{"formula": "orthorhombic TiSi2 (titanium disilicide)", "sg": "Fddd", "case": "free-standing (001) nanofilm (thickness 1.7 nm), axes chosen so that a < b < c, 8-atomic-layer slab, ordered fluorine overlayer on the upper surface, coverage 5.1 atoms nm⁻², 300 K, current in the [1-10] direction", "xc": "RPBE on rescaled r²SCAN geometries", "remark": "not checked against measurements", "ballistic-limit G/W (chemical potential shift Δμ = -0.2 eV) [G₀/nm]": 10.8, "ballistic-limit G/W (chemical potential shift Δμ = -0.1 eV) [G₀/nm]": 9.84, "ballistic-limit G/W (chemical potential shift Δμ = +0.1 eV) [G₀/nm]": 9.51, "ballistic-limit G/W (chemical potential shift Δμ = +0.2 eV) [G₀/nm]": 9.93}
{"formula": "cubic Cu (copper)", "sg": "Fm-3m", "case": "free-standing (100) nanofilm (thickness 5.01 nm), 28 atomic layers thick, [001] transport direction, T = 300 K", "xc": "PBEsol on rescaled r²SCAN geometries", "remark": "not checked against measurements", "ballistic conductance per unit width [G₀/nm]": 70.8, "ballistic conductance per unit cross-sectional area [×10¹⁵ S/m²]": 1.10, "ballistic conductance per unit area normalised by its bulk value": 0.983, "σ/σ_bulk in the constant relaxation time approximation with τ = τ_bulk": 0.964}
{"formula": "cubic NiAl (nickel monoaluminide)", "sg": "Pm-3m", "case": "free-standing (111) nanofilm (thickness 0.74 nm), 9 atomic planes, Al termination on each side, ordered N adsorption on the top surface at 7.1 atoms nm⁻², [10-1] transport at 300 K", "xc": "PBEsol on rescaled r²SCAN geometries", "remark": "not checked against measurements", "ballistic conductance per unit width [G₀/nm]": 5.59, "ballistic conductance per unit cross-sectional area [×10¹⁵ S/m²]": 0.582, "ballistic conductance per unit area normalised by its bulk value": 0.565, "σ/σ_bulk in the constant relaxation time approximation with τ = τ_bulk": 0.315, "ballistic conductance ratio G/G_clean (same crystallographic direction)": 0.577}
{"formula": "cubic Rh (rhodium metal)", "sg": "Fm-3m", "case": "free-standing (111) nanofilm (thickness 0.66 nm), 3-atomic-layer slab, ordered O adsorption on the top side at a coverage of 8 × 10¹⁴ atoms/cm², conduction along [1-21] at 300 K", "xc": "PBEsol on rescaled r²SCAN geometries", "remark": "not checked against measurements; functionals differ widely on its moments", "ballistic-limit G/W (chemical potential shift Δμ = -0.2 eV) [G₀/nm]": 14.0, "ballistic-limit G/W (chemical potential shift Δμ = -0.1 eV) [G₀/nm]": 12.9, "ballistic-limit G/W (chemical potential shift Δμ = +0.1 eV) [G₀/nm]": 13.2, "ballistic-limit G/W (chemical potential shift Δμ = +0.2 eV) [G₀/nm]": 13.0}
{"formula": "tetragonal TiAl (titanium aluminide)", "sg": "P4/mmm", "case": "free-standing (111) nanofilm (thickness 0.92 nm), 4 atomic layers thick, transport along [11-2] at 300 K, indices refer to the four-atom unit cell", "xc": "r²SCAN", "remark": "not checked against measurements; magnetic here, unlike the bulk, perhaps spuriously; functionals differ widely on its moments", "ballistic-limit G/W (chemical potential shift Δμ = -0.2 eV) [G₀/nm]": 5.94, "ballistic-limit G/W (chemical potential shift Δμ = -0.1 eV) [G₀/nm]": 6.27, "ballistic-limit G/W (chemical potential shift Δμ = +0.1 eV) [G₀/nm]": 6.57, "ballistic-limit G/W (chemical potential shift Δμ = +0.2 eV) [G₀/nm]": 6.18}
{"formula": "MoP", "sg": "P-6m2", "case": "free-standing 1.78 nm thick (11-20) film, 11 atomic layers, 300 K, current along [1-100]", "xc": "PBEsol + non-self-consistent spin-orbit coupling on rescaled r²SCAN geometries", "remark": "not checked against measurements; functionals differ widely on its moments", "ballistic-limit G/W (chemical potential shift Δμ = -0.2 eV) [G₀/nm]": 7.78, "ballistic-limit G/W (chemical potential shift Δμ = -0.1 eV) [G₀/nm]": 8.26, "ballistic-limit G/W (chemical potential shift Δμ = +0.1 eV) [G₀/nm]": 8.34, "ballistic-limit G/W (chemical potential shift Δμ = +0.2 eV) [G₀/nm]": 7.04}
{"formula": "RuAl", "sg": "Pm-3m", "case": "free-standing 1.9 nm thick (110) film, 9 atomic layers, with 7.9 O atoms/nm² adsorbed in an ordered layer on the top face, 300 K, current along [1-10]", "xc": "RPBE on rescaled r²SCAN geometries", "remark": "not checked against measurements; functionals differ widely on its moments", "ballistic conductance per unit width [G₀/nm]": 19.4, "ballistic conductance per unit cross-sectional area [×10¹⁵ S/m²]": 0.782, "ballistic conductance per unit area normalised by its bulk value": 0.589, "σ/σ_bulk in the constant relaxation time approximation with τ = τ_bulk": 0.450, "ballistic conductance ratio G/G_clean (same crystallographic direction)": 0.850}
{"formula": "cubic NiSi2 (nickel disilicide)", "sg": "Fm-3m", "case": "free-standing (110) nanofilm (thickness 0.38 nm), 2 atomic layers thick, [1-10] transport direction, T = 300 K", "xc": "r²SCAN", "remark": "not checked against measurements", "ballistic conductance per unit width [G₀/nm]": 2.13, "ballistic conductance per unit cross-sectional area [×10¹⁵ S/m²]": 0.434, "ballistic conductance per unit area normalised by its bulk value": 0.787, "σ/σ_bulk in the constant relaxation time approximation with τ = τ_bulk": 0.596}
{"formula": "Al3Sc", "sg": "Pm-3m", "case": "free-standing 1.02 nm thick (100) film, 5 atomic layers, both faces Al-terminated, with 6 O atoms/nm² adsorbed in an ordered layer on the top face, 300 K, current along [011]", "xc": "PBEsol on rescaled r²SCAN geometries", "remark": "not checked against measurements", "ballistic conductance per unit width [G₀/nm]": 5.76, "ballistic conductance per unit cross-sectional area [×10¹⁵ S/m²]": 0.438, "ballistic conductance per unit area normalised by its bulk value": 0.760, "σ/σ_bulk in the constant relaxation time approximation with τ = τ_bulk": 0.641, "ballistic conductance ratio G/G_clean (same crystallographic direction)": 0.845}
{"formula": "cubic Co (cobalt)", "sg": "Fm-3m", "case": "free-standing (100) nanofilm (thickness 0.52 nm), 3 atomic layers thick, [001] transport direction, T = 300 K", "xc": "r²SCAN on rescaled PBEsol geometries", "remark": "not checked against measurements", "ballistic conductance per unit width [G₀/nm]": 7.85, "ballistic conductance per unit cross-sectional area [×10¹⁵ S/m²]": 1.15, "ballistic conductance per unit area normalised by its bulk value": 0.917, "σ/σ_bulk in the constant relaxation time approximation with τ = τ_bulk": 1.01, "relative contribution of the majority spin channel to the total ballistic conductance [%]": 53}
{"formula": "cubic Ta (tantalum)", "sg": "Im-3m", "case": "free-standing (100) nanofilm (thickness 1.82 nm), 11 atomic layers thick, [001] transport direction, T = 300 K", "xc": "r²SCAN", "remark": "not checked against measurements", "ballistic-limit G/W (chemical potential shift Δμ = -0.2 eV) [G₀/nm]": 34.1, "ballistic-limit G/W (chemical potential shift Δμ = -0.1 eV) [G₀/nm]": 32.6, "ballistic-limit G/W (chemical potential shift Δμ = +0.1 eV) [G₀/nm]": 24.7, "ballistic-limit G/W (chemical potential shift Δμ = +0.2 eV) [G₀/nm]": 22.5}
{"formula": "cubic RhAl (rhodium aluminide)", "sg": "Pm-3m", "case": "free-standing (110) nanofilm (thickness 1.05 nm), 5-atomic-layer slab, ordered O adsorption on the top side at a coverage of 8 × 10¹⁴ atoms/cm², conduction along [1-10] at 300 K", "xc": "r²SCAN", "remark": "not checked against measurements", "ballistic-limit G/W (chemical potential shift Δμ = -0.2 eV) [G₀/nm]": 4.20, "ballistic-limit G/W (chemical potential shift Δμ = -0.1 eV) [G₀/nm]": 4.25, "ballistic-limit G/W (chemical potential shift Δμ = +0.1 eV) [G₀/nm]": 4.25, "ballistic-limit G/W (chemical potential shift Δμ = +0.2 eV) [G₀/nm]": 4.57}
{"formula": "hexagonal Ru (ruthenium)", "sg": "P6_3/mmc", "case": "free-standing (10-10) nanofilm (thickness 0.94 nm), 8-atomic-layer slab, Ru termination on both sides, each cut 0.78 Å above the adjacent layer, 300 K, current ∥ [1-210]", "xc": "RPBE on rescaled r²SCAN geometries", "remark": "not checked against measurements; functionals differ widely on its moments", "ballistic conductance per unit width [G₀/nm]": 16.2, "ballistic conductance per unit cross-sectional area [×10¹⁵ S/m²]": 1.33, "ballistic conductance per unit area normalised by its bulk value": 0.926, "σ/σ_bulk in the constant relaxation time approximation with τ = τ_bulk": 0.665, "relative contribution of the majority spin channel to the total ballistic conductance [%]": 50}
{"formula": "NiSi", "sg": "Pnma", "case": "free-standing 0.84 nm thick (001) film, 12 atomic layers, both faces Si-terminated and cut 0.59 Å above the next Ni layer, with 5.9 Cl atoms/nm² adsorbed in an ordered layer on the top face, 300 K, current along [100]", "xc": "PBEsol on rescaled r²SCAN geometries", "remark": "not checked against measurements", "ballistic-limit G/W (chemical potential shift Δμ = -0.2 eV) [G₀/nm]": 4.43, "ballistic-limit G/W (chemical potential shift Δμ = -0.1 eV) [G₀/nm]": 4.85, "ballistic-limit G/W (chemical potential shift Δμ = +0.1 eV) [G₀/nm]": 3.93, "ballistic-limit G/W (chemical potential shift Δμ = +0.2 eV) [G₀/nm]": 4.30}
{"formula": "tetragonal MoSi2 (molybdenum disilicide)", "sg": "I4/mmm", "case": "free-standing (001) nanofilm (thickness 0.78 nm), conduction along [010] at 300 K, slab of 6 atomic layers cleaved to leave Si 1.29 Å above the underlying Mo plane on each face, ordered array of 9.7 N adatoms per nm² on the upper face", "xc": "r²SCAN", "remark": "not checked against measurements", "ballistic conductance per unit width [G₀/nm]": 5.03, "ballistic conductance per unit cross-sectional area [×10¹⁵ S/m²]": 0.499, "ballistic conductance per unit area normalised by its bulk value": 4.61, "σ/σ_bulk in the constant relaxation time approximation with τ = τ_bulk": 2.61}
{"formula": "cubic CoSi (cobalt monosilicide)", "sg": "P2_13", "case": "free-standing (100) nanofilm (thickness 0.66 nm), ordered adsorption of 5.2 H atoms per nm² on the upper surface of a film 12 atomic layers thick, both surfaces ending in Co/Si and cut 0.87 Å above the next Co/Si layer, current flow at 300 K along the in-plane <100> direction that conducts better", "xc": "PBEsol on rescaled r²SCAN geometries", "remark": "not checked against measurements", "ballistic-limit G/W (chemical potential shift Δμ = -0.2 eV) [G₀/nm]": 2.11, "ballistic-limit G/W (chemical potential shift Δμ = -0.1 eV) [G₀/nm]": 2.92, "ballistic-limit G/W (chemical potential shift Δμ = +0.1 eV) [G₀/nm]": 3.93, "ballistic-limit G/W (chemical potential shift Δμ = +0.2 eV) [G₀/nm]": 2.87}
{"formula": "cubic Pt (platinum)", "sg": "Fm-3m", "case": "free-standing (100) nanofilm (thickness 0.78 nm), 4 atomic layers thick, [011] transport direction, T = 300 K", "xc": "r²SCAN on rescaled PBEsol geometries", "remark": "not checked against measurements", "ballistic conductance per unit width [G₀/nm]": 15.3, "ballistic conductance per unit cross-sectional area [×10¹⁵ S/m²]": 1.50, "ballistic conductance per unit area normalised by its bulk value": 0.739, "σ/σ_bulk in the constant relaxation time approximation with τ = τ_bulk": 0.515}
{"formula": "W", "sg": "Im-3m", "case": "free-standing 1.35 nm thick (110) film, 6 atomic layers, 300 K, current along [001]", "xc": "RPBE on rescaled r²SCAN geometries", "remark": "not checked against measurements", "ballistic-limit G/W (chemical potential shift Δμ = -0.2 eV) [G₀/nm]": 20.1, "ballistic-limit G/W (chemical potential shift Δμ = -0.1 eV) [G₀/nm]": 19.9, "ballistic-limit G/W (chemical potential shift Δμ = +0.1 eV) [G₀/nm]": 20.6, "ballistic-limit G/W (chemical potential shift Δμ = +0.2 eV) [G₀/nm]": 22.5}
{"formula": "cubic IrAl", "sg": "Pm-3m", "case": "free-standing (110) nanofilm (thickness 0.64 nm), 3-atomic-layer slab, ordered H adsorption on the top side at a coverage of 7.9 × 10¹⁴ atoms/cm², conduction along [1-10] at 300 K", "xc": "PBEsol on rescaled r²SCAN geometries", "remark": "not checked against measurements", "ballistic-limit G/W (chemical potential shift Δμ = -0.2 eV) [G₀/nm]": 5.25, "ballistic-limit G/W (chemical potential shift Δμ = -0.1 eV) [G₀/nm]": 4.82, "ballistic-limit G/W (chemical potential shift Δμ = +0.1 eV) [G₀/nm]": 3.67, "ballistic-limit G/W (chemical potential shift Δμ = +0.2 eV) [G₀/nm]": 3.46}
{"formula": "cubic Al (aluminum)", "sg": "Fm-3m", "case": "free-standing (111) nanofilm (thickness 1.38 nm), 6 atomic layers thick, [10-1] transport direction, T = 300 K", "xc": "PBEsol on rescaled r²SCAN geometries", "remark": "not checked against measurements", "ballistic conductance per unit width [G₀/nm]": 24.6, "ballistic conductance per unit cross-sectional area [×10¹⁵ S/m²]": 1.37, "ballistic conductance per unit area normalised by its bulk value": 0.941, "σ/σ_bulk in the constant relaxation time approximation with τ = τ_bulk": 0.785}
{"formula": "cubic Mo (molybdenum)", "sg": "Im-3m", "case": "free-standing (110) nanofilm (thickness 1.78 nm), 8 atomic layers thick, [1-1-1] transport direction, T = 300 K", "xc": "r²SCAN", "remark": "not checked against measurements", "ballistic conductance per unit width [G₀/nm]": 29.9, "ballistic conductance per unit cross-sectional area [×10¹⁵ S/m²]": 1.30, "ballistic conductance per unit area normalised by its bulk value": 1.08, "σ/σ_bulk in the constant relaxation time approximation with τ = τ_bulk": 0.913}
{"formula": "tetragonal NbAs (niobium arsenide)", "sg": "I4_1md", "case": "free-standing (001) nanofilm (thickness 1.77 nm), thickness: 12 atomic layers, termination: asymmetric (Nb on top), top-side adsorbate: ordered F at 8.3 atoms/nm², temperature: 300 K, transport axis: in-plane <100> with the higher conductance", "xc": "r²SCAN", "remark": "not checked against measurements", "ballistic conductance per unit width [G₀/nm]": 7.67, "ballistic conductance per unit cross-sectional area [×10¹⁵ S/m²]": 0.336, "ballistic conductance per unit area normalised by its bulk value": 6.66, "σ/σ_bulk in the constant relaxation time approximation with τ = τ_bulk": 5.59}
{"formula": "tetragonal TaAs (tantalum arsenide)", "sg": "I4_1md", "case": "free-standing (100) nanofilm (thickness 1.21 nm), 7 atomic layers thick, [010] transport direction, T = 300 K", "xc": "PBEsol + non-self-consistent spin-orbit coupling on rescaled r²SCAN geometries", "remark": "not checked against measurements; functionals differ widely on its moments", "ballistic conductance per unit width [G₀/nm]": 3.07, "ballistic conductance per unit cross-sectional area [×10¹⁵ S/m²]": 0.199, "ballistic conductance per unit area normalised by its bulk value": 6.02, "σ/σ_bulk in the constant relaxation time approximation with τ = τ_bulk": 2.95}
{"formula": "tetragonal Al3Ti (titanium trialuminide)", "sg": "I4/mmm", "case": "free-standing (112) nanofilm (thickness 1.14 nm), D022 structure, 5 atomic layers, 300 K, current along [1-10]", "xc": "r²SCAN", "remark": "not checked against measurements; magnetic here, unlike the bulk, perhaps spuriously; functionals differ widely on its moments", "ballistic conductance per unit width [G₀/nm]": 4.72, "ballistic conductance per unit cross-sectional area [×10¹⁵ S/m²]": 0.320, "ballistic conductance per unit area normalised by its bulk value": 0.648, "σ/σ_bulk in the constant relaxation time approximation with τ = τ_bulk": 0.365, "relative contribution of the majority spin channel to the total ballistic conductance [%]": 45}
{"formula": "hexagonal WC (tungsten carbide)", "sg": "P-6m2", "case": "free-standing (11-20) nanofilm (thickness 1.75 nm), 12 atomic layers thick, [1-100] transport direction, T = 300 K", "xc": "PBEsol + non-self-consistent spin-orbit coupling on rescaled r²SCAN geometries", "remark": "not checked against measurements; functionals differ widely on its moments", "ballistic-limit G/W (chemical potential shift Δμ = -0.2 eV) [G₀/nm]": 6.30, "ballistic-limit G/W (chemical potential shift Δμ = -0.1 eV) [G₀/nm]": 5.96, "ballistic-limit G/W (chemical potential shift Δμ = +0.1 eV) [G₀/nm]": 6.47, "ballistic-limit G/W (chemical potential shift Δμ = +0.2 eV) [G₀/nm]": 6.60}
{"formula": "Ir", "sg": "Fm-3m", "case": "free-standing 3.11 nm thick (111) film, 14 atomic layers, 300 K, current along [10-1]", "xc": "PBEsol on rescaled r²SCAN geometries", "remark": "not checked against measurements", "ballistic conductance per unit width [G₀/nm]": 70.2, "ballistic conductance per unit cross-sectional area [×10¹⁵ S/m²]": 1.76, "ballistic conductance per unit area normalised by its bulk value": 0.860, "σ/σ_bulk in the constant relaxation time approximation with τ = τ_bulk": 0.730}
{"formula": "Au", "sg": "Fm-3m", "case": "free-standing 0.73 nm thick (110) film, 5 atomic layers, 300 K, current along [1-10]", "xc": "RPBE on rescaled r²SCAN geometries", "remark": "not checked against measurements", "ballistic-limit G/W (chemical potential shift Δμ = -0.2 eV) [G₀/nm]": 8.52, "ballistic-limit G/W (chemical potential shift Δμ = -0.1 eV) [G₀/nm]": 8.68, "ballistic-limit G/W (chemical potential shift Δμ = +0.1 eV) [G₀/nm]": 8.86, "ballistic-limit G/W (chemical potential shift Δμ = +0.2 eV) [G₀/nm]": 8.99}
{"formula": "tetragonal CuAl2 (copper dialuminide)", "sg": "I4/mcm", "case": "free-standing (101) nanofilm (thickness 3 nm), atomic layers: 48, termination: Al on Cu (both faces), unrelaxed first interlayer spacing: 0.34 Å, temperature: 300 K, current direction: [010]", "xc": "PBEsol on rescaled r²SCAN geometries", "remark": "not checked against measurements", "ballistic-limit G/W (chemical potential shift Δμ = -0.2 eV) [G₀/nm]": 23.3, "ballistic-limit G/W (chemical potential shift Δμ = -0.1 eV) [G₀/nm]": 23.9, "ballistic-limit G/W (chemical potential shift Δμ = +0.1 eV) [G₀/nm]": 22.7, "ballistic-limit G/W (chemical potential shift Δμ = +0.2 eV) [G₀/nm]": 23.3}
{"formula": "TaN", "sg": "P-6m2", "case": "free-standing 1.78 nm thick (10-10) film, 14 atomic layers, unlike faces with the top one Ta-terminated, 300 K, current along [0001]", "xc": "PBEsol + non-self-consistent spin-orbit coupling on rescaled r²SCAN geometries", "remark": "not checked against measurements", "ballistic conductance per unit width [G₀/nm]": 7.01, "ballistic conductance per unit cross-sectional area [×10¹⁵ S/m²]": 0.307, "ballistic conductance per unit area normalised by its bulk value": 20.6, "σ/σ_bulk in the constant relaxation time approximation with τ = τ_bulk": 16.1}
{"formula": "WSi2", "sg": "I4/mmm", "case": "free-standing 0.68 nm thick (110) film, 3 atomic layers, with 5.6 F atoms/nm² adsorbed in an ordered layer on the top face, 300 K, current along [1-1-1]", "xc": "RPBE on rescaled r²SCAN geometries", "remark": "not checked against measurements", "ballistic conductance per unit width [G₀/nm]": 4.68, "ballistic conductance per unit cross-sectional area [×10¹⁵ S/m²]": 0.527, "ballistic conductance per unit area normalised by its bulk value": 3.31, "σ/σ_bulk in the constant relaxation time approximation with τ = τ_bulk": 1.48, "relative contribution of the majority spin channel to the total ballistic conductance [%]": 51, "ballistic conductance ratio G/G_clean (same crystallographic direction)": 0.641}
{"formula": "cubic RuSi (ruthenium monosilicide)", "sg": "Pm-3m", "case": "free-standing (111) nanofilm (thickness 1.77 nm), 21 atomic layers, Si-terminated on both sides, T = 300 K, transport along [1-21]", "xc": "PBEsol + non-self-consistent spin-orbit coupling on rescaled r²SCAN geometries", "remark": "not checked against measurements", "ballistic conductance per unit width [G₀/nm]": 9.33, "ballistic conductance per unit cross-sectional area [×10¹⁵ S/m²]": 0.410, "ballistic conductance per unit area normalised by its bulk value": 0.945, "σ/σ_bulk in the constant relaxation time approximation with τ = τ_bulk": 0.692}
{"formula": "cubic TiN (titanium nitride)", "sg": "Fm-3m", "case": "free-standing (100) nanofilm (thickness 0.64 nm), 3-atomic-layer slab, ordered N adsorption on the top side at a coverage of 5.6 × 10¹⁴ atoms/cm², conduction along [011] at 300 K", "xc": "RPBE on rescaled r²SCAN geometries", "remark": "not checked against measurements", "ballistic-limit G/W (chemical potential shift Δμ = -0.2 eV) [G₀/nm]": 5.67, "ballistic-limit G/W (chemical potential shift Δμ = -0.1 eV) [G₀/nm]": 6.91, "ballistic-limit G/W (chemical potential shift Δμ = +0.1 eV) [G₀/nm]": 7.46, "ballistic-limit G/W (chemical potential shift Δμ = +0.2 eV) [G₀/nm]": 8.59}